Calculated properties

Calculations on the Ni_{Ga} defect in β-Ga2O3 (charge -1, spin 1, on the Ga site with 6 O at a mean 2.00 Å, about Cs symmetry, nucleus: Ga with 6 O at 1.95 to 2.09 Å, 3.06 Å from the atom with the most spin, mean of 2 alike) with PBEsol on HSE06 geometries (remark: the isotropic part lacks core polarization) yield a Fermi contact term for ⁶⁹Ga of -10.3 MHz and a b(⁶⁹Ga) (axial hf term, A∥ = a + 2b) of 0.43 MHz.